RPBE-D3//r2SCAN+rVV10 gives AlMe2F adsorbed on α-cristobalite SiO2(101) with 4.9 single silanols per nm² (coverage 0.61 per nm², intact) (remark: the same calculation in r2SCAN+rVV10 missed its lab check; counts from the monomer, though the vapour can be largely dimers) an electronic adsorption energy ΔE_ads, exothermic negative of -1.22 eV.

non-spin-polarized r2SCAN+rVV10//rev-vdW-DF2 gives the reaction CH2NC* + O* → CHNC* + OH* on Ru(0001) (remark: the same calculation in rev-vdW-DF2 missed its lab check; these minima needn't be the lowest) an E_a,fwd (from the adjacent pre-TS minimum) of 1.156 eV and a reverse barrier from the local minimum just after the transition state of 1.117 eV.

r2SCAN+rVV10 gives SF6 on unpassivated, bare Cu(111) (coverage 1.14 per nm², intact) (remark: at best metastable, as a reacted form is lower in r2SCAN+rVV10) a total Bader charge summed over the adsorbate atoms, net of nuclear charge of -0.06 e and a work function shift upon adsorption of -0.17 eV.

transition-state theory on HSE06-D3(BJ)//r2SCAN+rVV10 gives the reaction [C2H3O2]* + Ru(EtCp)2 → EtCp* + [C2H3O2]Ru(EtCp)* (Ru(EtCp)2 = bis(ethylcyclopentadienyl)ruthenium) at a full inhibitor layer of acetic acid (bound by AcOH + OH* → C2H3O2* + H2O; 5.4 per nm²) on amorphous Al2O3 with 7.2 OH per 100 Å² of surface (1.11 nm² cell, gas at 10 Pa) (remark: not checked against measurements; crowded by its periodic images; from a constrained structure, not a true saddle; one patch of a glass that a learned potential made; the final products' energy is unknown; the reference layer relaxed to a lower form; the slab has a lower form; with estimated vibrations) a log10 of net reaction events per site per second at 150 °C, disregarding competing reactions of -58.8, a log10 of net reaction events per site per second at 250 °C, disregarding competing reactions of -48.1 and a log10 of net reaction events per site per second at 350 °C, disregarding competing reactions of -40.7.

HSE06-D3(BJ)//r2SCAN+rVV10 gives the reaction SiH3Cl(g) → SiH2Cl* + H* (dissociative adsorption) at facing atoms of two dimer rows (bare Si and bare Si) on clean Si(001)-2×1 (2.36 nm² cell) (remark: r2SCAN+rVV10 missed its lab check on barriers) an energy barrier relative to the adsorbed reactants of 0.05 eV, a relative energy of the TS (separated reactants = 0) of -0.56 eV and a largest energy rise from any state to any later state along the reaction coordinate of 0.05 eV.

RPBE//rev-vdW-DF2 predicts that splitting of chemisorbed or physisorbed Al(CH3)I into AlI* + CH3* on aluminum-terminated θ-CuAl2(001) has an E_a from the adsorbed reactant of 0.77 eV.

HSE06 on r2SCAN geometries predicts that an O atom (bonded to 3 In and 1 Ga at 1.93 to 2.34 Å) in underdense amorphous InGaZnO4 of density 5.53 g/cm³ (defect-free, quenched sample 7) (remark: such values missed their lab check; a learned potential made the glass) has a ¹⁷O quadrupole coupling constant (C_Q) of -1.87 MHz.

CCSD(T)//ωB97X-D3(BJ) predicts that the gas-phase dissociative ionization e⁻ + AlMe(nPr) → Al(nPr) + CH3⁺ + 2 e⁻ (remark: not checked against measurements) has a thermodynamic threshold (T = 0 K) of 11.67 eV.